DFT results

tetragonal (P42/nmc) Hf0.5Zr0.5O2, clamped to the polar phase's (101) plane at +2% biaxial strain, in its own lowest orientation, one quasi-random Hf16Zr16O64 cell by r2SCAN (remark: the same calculation in r2SCAN+rVV10 missed its lab check; the tetragonal cell is distorted, and is tetragonal only on average) -> mean static dielectric constant at fixed strain 35.3, static permittivity normal to the film at fixed strain, with its fourfold axis at about 45° to the film's normal 30.6, lowest principal static dielectric constant at constant strain 18.7, intermediate principal static κ at fixed strain 42.4, maximum principal value of the clamped static dielectric tensor (constant strain) 44.9